At the DFT-PBEsol level, Cd4OS3 (space group Pmn2_1, No. 31) (ε_[100] = -3%, uniaxial) shows a hole mass (harmonic mean over directions) of 0.241 m_e, an energy relative to the unstrained cell of 3.208 meV/atom and a uniaxial stress, positive in tension of -1.494 GPa.
According to DFT-r2SCAN, MgAg2GeSe4 (space group P1) has a hole mass (harmonic mean over directions) of 0.348 m_e, a median energy of the optical transitions of 4.492 eV and an energy relative to the I-4 order of 20.20 meV/atom.
According to DFT-r2SCAN, ordered OsAl1.5Ga0.5 (space group C2, No. 5) has a hole mass (harmonic mean over directions) of 0.186 m_e, a shear modulus (Hill average) of 123.9 GPa, a Young's modulus (Hill average) of 310.2 GPa, a Poisson's ratio (Hill average) of 0.252 and a longitudinal speed of sound in a polycrystal of 5.939 km/s.
At the DFT-PBEsol level, GaNa3I4 (space group I4/mmm, No. 139) shows a hole mass (harmonic mean over directions) of 0.305 m_e.
At the DFT-r2SCAN level, NbAg3SeTe3 (space group R3m, No. 160) shows a hole mass (harmonic mean over directions) of 0.463 m_e, a shear modulus (Hill average) of 11.25 GPa, a Young's modulus (Hill average) of 28.80 GPa, an elastic constant C11 of 35.60 GPa and an elastic constant C12 of 13.69 GPa.
According to r2SCAN+D3(BJ), C4H6N2Te2Ge (space group Pmmn, No. 59) (remark: doubtful) has a hole mass (harmonic mean over directions) of 1.310 m_e.
According to GLLB-SC, AlTlCs2Cl6 (space group Fm-3m, No. 225) (under biaxial strain of -0.75% in the (111) plane) has a hole mass (harmonic mean over directions) of 1.431 m_e.
At the DFT-HSE06 level, ordered Zr0.75Ti0.25O2 (space group P-43m, No. 215) (under biaxial strain of -1.2% in the (001) plane) (remark: doubtful) shows a hole mass (harmonic mean over directions) of 2.439 m_e.
At the r2SCAN+D3(BJ) level, C26H18Se2 (space group P-1, No. 2) (under 1 GPa) (remark: doubtful: two programs disagree under rVV10) shows a hole mass (harmonic mean over directions) of 3.196 m_e.
According to DFT (LDA), AgSr2LiO4 (space group P4/mmm, No. 123) (remark: doubtful) has a hole mass (harmonic mean over directions) of 1.461 m_e.
At the rVV10 level, C10H12P2O4 (space group P-1) shows a hole mass (harmonic mean over directions) of 2.200 m_e.
At the MGGAC level, ordered MgMo0.75W0.25N2 (space group Imm2, No. 44) shows a hole mass (harmonic mean over directions) of 0.428 m_e.